| Compound | Symmetry | Case | Theory | Remark | Result |
|---|---|---|---|---|---|
| wurtzite GeC | P63mc | - | PBE | - | formation enthalpy 0.4 eV atom⁻¹ |
| rhombohedral Zn5MgO6 | R3, #146 | - | PBE | - | hole effective mass (harmonic mean over directions) 0.586 m_e |
| trigonal Ga2PCl | P3m1, #156 | - | MS2 | - | mean density of states in a window of roughly ±0.4 eV centred on E_F 0.148 states/eV per atom |
| hexagonal MnPbO3 | P6_3/mmc, #194 | - | LDA | - | lowest optical-branch frequency at the BZ center (negative for an imaginary mode) -59.27 cm-1 |
| trigonal Sn4Ge7Si | P3m1, #156 | - | GFN1-xTB (tight binding) | - | bulk elastic modulus 61 GPa |
| trigonal Zr3HfN4 | P-3m1, #164 | - | PBEsol | - | atomic volume 12 Å³ per atom |
| rhombohedral ZnCdLi2P2 | R3m, #160 | under uniaxial strain of -1.5% in the [1-100] direction | PBE+D3 | - | hole effective mass (harmonic mean over directions) 0.200 m_e |
| orthorhombic SnGeO4 | Pnc2, #30 | - | PBE | doubtful | hole effective mass (harmonic mean over directions) 2.203 m_e |